Simulation summary

Q: What does HSE06 give for antisite Ca on the Ti sublattice in TiCaTeO6 [P312] (remark: further charges may be stable)?
A: The transition level ε(-/2-) measured from the VBM is 1.75 eV and the transition level ε(-/2-) measured down from the CBM is 2.54 eV.

Task: estimate the HSE06 result for F on O's site in forsterite (Mg2SiO4) [Pnma] (site 8d at 0.16 0.53 0.28).
Answer: transition level ε(+/-) measured from the VBM 5.38 eV and transition level ε(+/-) measured down from the CBM 1.32 eV